DFT results

We ran HSE06 on r²SCAN geometries on a Ga atom (bonded to 4 O at 1.82 to 1.88 Å) in amorphous In-Ga-Zn oxide (In:Ga:Zn = 1:1:2) (defect-free, quenched sample 2) (remark: such values missed their lab check; a learned potential made the glass) and found that its ⁷¹Ga quadrupolar coupling constant C_Q is 16.5 MHz.

When a Ga atom (bonded to 4 O; 3.40 Å from the defect) at interstitial H (charge -1; as a hydroxyl; nearest metals Zn at 2.3 Å, Zn at 2.5 Å, Zn at 2.6 Å, In at 2.7 Å and Ga at 3.3 Å) in amorphous InGaZnO4 is calculated with DFT-r2SCAN (remark: such values missed their lab check; a learned potential made the glass; it may ionize in a larger cell; metals trap two of the electrons, and in HSE06 such forms are almost never as stable as charge +1), the ⁷¹Ga quadrupolar coupling constant C_Q is 15.8 MHz and the quadrupolar asymmetry is 0.58.

When a Ga atom (bonded to 5 O at 1.84 to 2.14 Å) in amorphous oxide of Ga and Zn in the atomic ratio 1:1 (defect-free, melt-quenched sample 2) is calculated with LAK on r²SCAN geometries (remark: such values missed their lab check; a learned potential made the glass), the ⁷¹Ga quadrupolar coupling constant C_Q is -13.5 MHz.

When a Ga atom (bonded to 4 O at 1.84 to 1.90 Å) in am-Ga2O3 (defect-free, melt-quenched sample 3) is calculated with r²SCAN with semicore states (remark: such values missed their lab check; a learned potential made the glass; the sign means little, as η is near 1), the ⁷¹Ga quadrupolar coupling constant C_Q is 17.1 MHz.

When a Ga atom (bonded to 4 O; to 5 O without the defect; 2.35 Å from the defect) at interstitial H (charge +1; as a hydroxyl; nearest metals Ga at 2.3 Å, Ga at 2.3 Å, Ga at 2.5 Å, Ga at 2.9 Å and In at 3.2 Å) in amorphous oxide of In and Ga in the atomic ratio 1:1 is calculated with DFT-r2SCAN (remark: such values missed their lab check; a learned potential made the glass), the ⁷¹Ga quadrupolar coupling constant C_Q is -13.5 MHz and the quadrupolar asymmetry is 0.68.

We ran LAK on r²SCAN geometries on a Ga atom (bonded to 4 O; 2.67 Å from the defect) at interstitial H (charge +1; as a hydroxyl; nearest metals Ga at 2.3 Å, In at 2.5 Å, Ga at 2.7 Å, Ga at 2.8 Å and In at 3.1 Å) in amorphous oxide of In and Ga in the atomic ratio 1:2 (remark: such values missed their lab check; a learned potential made the glass) and found that its ⁷¹Ga quadrupolar coupling constant C_Q is 6.1 MHz.

When a Ga atom (bonded to 4 O; 3.37 Å from the defect) at interstitial H (charge -1; as a hydroxyl; nearest metals Zn at 2.2 Å, Zn at 2.4 Å, Zn at 2.4 Å, Ga at 2.6 Å and In at 2.9 Å) in amorphous In-Ga-Zn-O (In:Ga:Zn = 1:1:4) is calculated with LAK on r²SCAN geometries (remark: such values missed their lab check; a learned potential made the glass; it may ionize in a larger cell; metals trap two of the electrons, and in HSE06 such forms are almost never as stable as charge +1), the ⁷¹Ga quadrupolar coupling constant C_Q is 15.2 MHz.

We ran DFT-r2SCAN on a Ga atom (bonded to 5 O; to 4 O without the defect; 2.54 Å from the defect) at interstitial H (charge +1; as a hydroxyl; nearest metals Ga at 2.5 Å, Zn at 2.7 Å, In at 2.8 Å, Ga at 3.4 Å and Ga at 3.4 Å) in amorphous In-Ga-Zn-O (In:Ga:Zn = 1:3:2) (remark: such values missed their lab check; a learned potential made the glass) and found that its ⁷¹Ga quadrupolar coupling constant C_Q is -5.3 MHz and its quadrupolar asymmetry is 0.70.

We ran DFT-r2SCAN on a Ga atom (bonded to 5 O; 2.41 Å from the defect) at interstitial H (charge -1; as a hydroxyl; nearest metals Ga at 2.4 Å, In at 2.5 Å, Ga at 2.6 Å, In at 2.6 Å and In at 2.7 Å) in amorphous In-Ga oxide (In:Ga = 2:1) (remark: such values missed their lab check; a learned potential made the glass; metals trap two of the electrons, and in HSE06 such forms are almost never as stable as charge +1) and found that its ⁷¹Ga quadrupolar coupling constant C_Q is 28.0 MHz and its quadrupolar asymmetry is 0.15.

When a Ga atom (bonded to 5 O at 1.88 to 2.04 Å) (the higher in coupling of 2 such) in amorphous In-Ga-Zn-O (In:Ga:Zn = 1:2:1) (defect-free, melt-quenched sample 4) is calculated with LAK on r²SCAN geometries (remark: such values missed their lab check; a learned potential made the glass), the ⁷¹Ga quadrupolar coupling constant C_Q is 14.8 MHz.

We ran DFT-r2SCAN on a Ga atom (bonded to 5 O; to 4 O without the defect; 2.51 Å from the defect) at interstitial H (charge -1; as a hydroxyl; nearest metals Ga at 2.3 Å, Zn at 2.4 Å, Ga at 2.5 Å, Ga at 2.6 Å and Ga at 2.7 Å) in amorphous oxide of Ga and Zn in the atomic ratio 5:1 (remark: such values missed their lab check; a learned potential made the glass; metals trap two of the electrons, and in HSE06 such forms are almost never as stable as charge +1; includes a lasting rearrangement of the glass) and found that its ⁷¹Ga quadrupolar coupling constant C_Q is 15.4 MHz and its quadrupolar asymmetry is 0.81.

When a Ga atom (bonded to 5 O; to 6 O without the defect; 3.82 Å from the defect) at an O vacancy holding one H (charge -1; as H on metal; the missing O was bonded to 3 Ga; nearest metals Ga at 1.8 Å, Ga at 2.0 Å, Ga at 2.3 Å, In at 2.8 Å and Ga at 2.9 Å) in amorphous In-Ga-Zn-O (In:Ga:Zn = 1:4:1) is calculated with LAK on r²SCAN geometries (remark: such values missed their lab check; a learned potential made the glass; metals trap two of the electrons, and in HSE06 such forms are almost never as stable as charge +1; includes a lasting rearrangement of the glass), the ⁷¹Ga quadrupolar coupling constant C_Q is 10.0 MHz.

When a Ga atom (bonded to 4 O; 3.38 Å from the defect) at interstitial H (charge +1; as a hydroxyl; nearest metals Ga at 2.4 Å, Ga at 2.7 Å, In at 2.8 Å, Ga at 3.1 Å and Ga at 3.4 Å) in amorphous In-Ga-Zn-O (In:Ga:Zn = 3:2:1) is calculated with DFT-r2SCAN (remark: such values missed their lab check; a learned potential made the glass), the ⁷¹Ga quadrupolar coupling constant C_Q is 14.5 MHz and the quadrupolar asymmetry is 0.65.

When a Ga atom (bonded to 4 O; 3.91 Å from the defect) at interstitial H (charge -1; as H on metal; nearest metals Ga at 1.6 Å, Ga at 2.1 Å, Ga at 2.9 Å, Zn at 3.1 Å and Zn at 3.2 Å) in amorphous oxide of Ga and Zn in the atomic ratio 2:1 is calculated with HSE06 on r²SCAN geometries (remark: such values missed their lab check; a learned potential made the glass; usually not the lowest form at this charge; includes a lasting rearrangement of the glass; the sign means little, as η is near 1), the ⁷¹Ga quadrupolar coupling constant C_Q is 9.5 MHz.

We ran HSE06 on r²SCAN geometries on a Ga atom (bonded to 4 O; 3.35 Å from the defect) at an O vacancy holding one H (charge +1; as H on metal; the missing O was bonded to 4 In; nearest metals In at 2.1 Å, In at 2.3 Å, In at 2.3 Å, In at 2.5 Å and Ga at 3.5 Å) in amorphous In-Ga-Zn oxide (In:Ga:Zn = 3:1:2) (remark: such values missed their lab check; a learned potential made the glass) and found that its ⁷¹Ga quadrupolar coupling constant C_Q is 19.1 MHz.

We ran HSE06 on r²SCAN geometries on a Ga atom (with a share of the trapped electrons; neighbours O at 1.88, 1.93 and 1.94 Å; nearest metal Zn at 2.46 Å; 3.49 Å from the defect) at interstitial H (charge -1; as a hydroxyl; nearest metals In at 2.3 Å, In at 2.5 Å, Zn at 2.5 Å, In at 2.6 Å and In at 2.8 Å) in amorphous In-Ga-Zn-O (In:Ga:Zn = 4:2:3) (remark: such values missed their lab check; a learned potential made the glass; metals trap two of the electrons, and in HSE06 such forms are almost never as stable as charge +1) and found that its ⁷¹Ga quadrupolar coupling constant C_Q is -29.6 MHz and its quadrupolar asymmetry is 0.23.

We ran r²SCAN with semicore states on a Ga atom (bonded to 4 O at 1.82 to 1.86 Å) in amorphous In-Ga-Zn-O (In:Ga:Zn = 5:1:6) (defect-free, melt-quenched sample 3) (remark: such values missed their lab check; a learned potential made the glass) and found that its ⁷¹Ga quadrupolar coupling constant C_Q is 12.8 MHz.

We ran LAK on r²SCAN geometries on a Ga atom (with a share of the trapped electrons; neighbours O at 1.85, 1.87 and 1.90 Å; nearest metal In at 2.80 Å; 1.52 Å from the defect) at an O vacancy holding one H (charge -1; as H on metal; the missing O was bonded to 2 In and 1 Ga; nearest metals Ga at 1.5 Å, In at 1.7 Å, In at 2.3 Å, Ga at 3.8 Å and In at 3.9 Å) in amorphous In-Ga-Zn-O (In:Ga:Zn = 2:1:1) (remark: such values missed their lab check; a learned potential made the glass; metals trap two of the electrons, and in HSE06 such forms are almost never as stable as charge +1) and found that its ⁷¹Ga quadrupolar coupling constant C_Q is -8.9 MHz and its quadrupolar asymmetry is 0.53.

When a Ga atom (bonded to 5 O at 1.91 to 1.98 Å) in amorphous oxide of In and Ga in the atomic ratio 1:5 (defect-free, melt-quenched sample 1) is calculated with r²SCAN with semicore states (remark: such values missed their lab check; a learned potential made the glass), the ⁷¹Ga quadrupolar coupling constant C_Q is 16.6 MHz.

We ran r²SCAN with semicore states on a Ga atom (bonded to 4 O at 1.83 to 1.90 Å) (the lower in coupling of 2 such) in amorphous Ga-Zn oxide (Ga:Zn = 1:5) (defect-free, quenched sample 2) (remark: such values missed their lab check; a learned potential made the glass; the sign means little, as η is near 1) and found that its ⁷¹Ga quadrupolar coupling constant C_Q is -12.1 MHz.

When a Ga atom (bonded to 4 O at 1.81 to 1.91 Å) in amorphous In-Ga-Zn-O (In:Ga:Zn = 2:3:1) (defect-free, melt-quenched sample 1) is calculated with r²SCAN with semicore states (remark: such values missed their lab check; a learned potential made the glass; the sign means little, as η is near 1), the ⁷¹Ga quadrupolar coupling constant C_Q is -10.5 MHz.

We ran HSE06 on r²SCAN geometries on a Ga atom (neighbours O at 1.80, 1.85 and 1.88 Å; H at 1.58 Å; nearest metal In at 2.99 Å; 1.58 Å from the defect) at an O vacancy holding one H (charge -1; as H on metal; the missing O was bonded to 1 In and 2 Ga; nearest metals Ga at 1.8 Å, In at 2.0 Å, Ga at 2.7 Å, Ga at 3.0 Å and Ga at 3.5 Å) in amorphous oxide of In and Ga in the atomic ratio 3:1 (remark: such values missed their lab check; a learned potential made the glass; it may ionize in a larger cell; metals trap two of the electrons, and in HSE06 such forms are almost never as stable as charge +1) and found that its ⁷¹Ga quadrupolar coupling constant C_Q is 15.0 MHz and its quadrupolar asymmetry is 0.64.